Calculated properties

Task: estimate the rVV10 result for C$_{6}$H$_{2}$B$_{2}$Cl$_{2}$O$_{4}$ (P-1) (at a pressure of 4 GPa).
Answer: lowest q = 0 optical phonon frequency ν$_{opt}$ (minus sign if imaginary) 98.29 cm⁻¹

Q: What does HSE06 give for PbZnSSe (R3m) (at a pressure of 1 GPa)?
A: The calculated lowest direct band-gap energy E$_{dir}$ is 1.636 eV.

Q: What does r2SCAN give for Mn$_{4}$PdPt (Amm2) (remark: doubtful: the run may have ended in a false, metastable or unconverged electronic or spin state)?
A: The magnetic moment per atom is 2.5 μ_B/atom.

Task: estimate the PBEsol result for Hg$_{4}$Zn$_{2}$S$_{3}$Te$_{3}$ (P3m1).
Answer: isotropic shear modulus μ (Hill approximation) 17.05 GPa, Young's modulus (Voigt–Reuss–Hill average) 46.14 GPa, elastic stiffness constant C$_{11}$ 79.55 GPa, elastic stiffness constant C$_{12}$ 38.71 GPa, elastic stiffness constant C$_{13}$ 35.67 GPa and elastic stiffness constant C$_{33}$ 91.69 GPa

Q: What does HISS give for MoMnAs (P4/nmm)?
A: The calculated E$_{gap}$ is 0.0 eV.

Q: What does r2SCAN give for Ta$_{2}$Nb$_{3}$Ag (Cmmm)?
A: The formation energy per atom is 0.2 eV atom⁻¹.

Task: estimate the DD-PBE0 result for tetrafluoroethylene (P2$_{1}$/c) (at a pressure of 2 GPa).
Answer: calculated lowest direct band-gap energy E$_{dir}$ 9.699 eV

Q: What does HSE06+BSE give for sodium hexafluoroaluminate (I4/mmm) (at a pressure of 20 GPa)?
A: The binding energy of the first direct exciton is 1.784 eV, the energy of the lowest optically active exciton is 6.756 eV and the BSE refractive index at 589 nm is 1.394.
In the lab, Na3AlF6 (P21/c) at ambient pressure shows a refractive index of 1.35 (at 5000 nm).

Task: estimate the evGW0@PBEsol result for AlSBr (P3m1).
Answer: calculated lowest direct band-gap energy E$_{dir}$ 4.760 eV

Q: What does PBEsol give for ordered Ga$_{0.2}$Al$_{0.8}$P$_{0.8}$As$_{0.2}$ (I-4)?
A: The bulk modulus K is 83 GPa.

Q: What does HSE06 give for BaIrO$_{2}$ (Cmcm)?
A: The cell volume per atom is 17 A^3/atom.

Q: What does PBEsol give for Ir$_{12}$Co$_{2}$Ni (I4/m) (+1.6% biaxial strain in (001), no Poisson relaxation)?
A: The magnetic moment per atom is 0.3 μ_B/atom.